First-principles data

A neutral Bi-on-Se antisite defect (Bi_Se) (site 6 of 6) in a sheet of Bi3SbSe6 (20-atom cell) was studied in LDA (remark: doubtful), where its work function equals 5.37 eV.
Within GGA-PBEsol, the (10-10) facet of Al2Cu (P-3m1) (9.8 Å film) is found to have a work function of 4.20 eV.
The (11-20) facet of BeTiB (P-6m2) (8.2 Å film) was studied in GGA-PBE, where its work function equals 4.27 eV.
The (0001) facet of Cu3Ga (P6_3/mmc) (8.5 Å film) was studied in PW91, where its work function equals 4.64 eV.